Computed values

Crystal	Space group	Case	observed	Method	Remark	Result
TiWMn4	F-43m	Zr substituting for Ti, 1 in 4	-	r²SCAN	-	mean density of states in a window of roughly ±0.4 eV centred on E_F 1.339 states/eV per atom
Co2NiGa3	#164	-	-	r²SCAN	doubtful	elastic constant C44 72.00 GPa; Poisson's ratio (Hill) 0.298; v_L (polycrystal) 5.627 km s⁻¹; S-wave velocity of the polycrystalline material 3.016 km s⁻¹; Debye temperature Θ_D from the average sound velocity 440.0 K
Ti4Cu2Al3Pt	#38	-	-	r²SCAN	-	net magnetic moment μ 0.3 Bohr magnetons per atom
Ti5Mo3	P4/mmm	(110) surface, 4.5 Å film	-	EAM (force field)	-	surface energy per unit area 1.6 J m⁻²
Ge7C	#6	P_Ge center (site 3 of 7), 1 out of 28	-	LDA	-	mean density of states in a window of roughly ±0.4 eV centred on E_F 0.150 states/eV per atom
VPt3	#221	Ta_Pt center, 1 out of 24	-	HSEsol	-	mean density of states in a window of roughly ±0.4 eV centred on E_F 0.367 states/eV per atom; spin polarization near the Fermi level 32.14 %; net spin magnetic moment per cell 14.61 μB; largest on-site spin moment 1.909 μB
Ba5Sr5Mg2	C2/m	Na substituting for Sr (13-fold site), 1 in 15	-	r²SCAN+rVV10+SOC	-	mean density of states in a window of roughly ±0.4 eV centred on E_F 1.307 states/eV per atom
Au	C2/m	(100) surface, 8.9 Å film	Au (Fm-3m): mean surface energy 1.37 J/m² (in ultra high vacuum or helium)	rMS-RPBEl	doubtful: it includes the strain energy of another functional's geometry	surface energy per unit area 0.9 J m⁻²
NbW3Se5Te3	#1	Br_Se center (site 5 of 5), 1 out of 10	-	rev-vdW-DF2	-	mean density of states in a window of roughly ±0.4 eV centred on E_F 0.364 states/eV per atom
ScSH	#187	(11-20) surface, 3.5 Å thick film	-	PBEsol	-	calculated energy gap 0.4 eV
Sr3PbTe4	P4/mmm	neutral Sr interstitial, 32-atom cell, from the pure elements	-	PBEsol	-	E_f -0.4 eV
Heusler Ni2CuSb	-	(110) surface, 6.3 Å thick film	-	r²SCAN+rVV10	-	surface energy per unit area 1.4 J m⁻²